First-principles data

Compound & System & Functional & Remark & Aluminum-27 nuclear quadrupole coupling eQV_zz/h [MHz] & Quadrupole asymmetry parameter & Integrated spin magnetization in the atom's Voronoi volume [electrons] & Integrated s spin density inside the atomic PAW sphere [electrons] & PAW-sphere p spin population of the atom [electrons] & d-projected spin magnetization within the atom's PAW sphere [electrons] \\
\hline
AlN (aluminum nitride) & H_i-Ge_Al, charge +1, spin 1/2, about Cs symmetry, nucleus: Al with 4 N at 1.88 to 1.96 Å and 1 H at 1.99 Å, 1.99 Å from the atom with the most spin, mean of 2 alike & HSE06 & this charge is never the stable one & 6.47 & 0.12 & 0.004 & -0.002 & -0.003 & 0.007 \\
corundum (Al2O3) & Ge_Al-C_Al, charge +1, spin 1/2, about C3 symmetry, nucleus: Al with 6 O at 1.79 to 2.16 Å, 3.14 Å from the atom with the most spin, mean of 3 alike & HSE06 & - & 6.84 & 0.55 & 0.007 & 0.002 & 0.002 & 0.001 \\